Simulation summary

crystal  space group  system  method  Re–neighbour distance averaged over the 12 closest atoms [Å]  Fe–neighbour distance averaged over the 12 closest atoms [Å]
FeReAu2Ga4  P2/m  (2+2) SL  DFT-PBEsol  2.731  2.661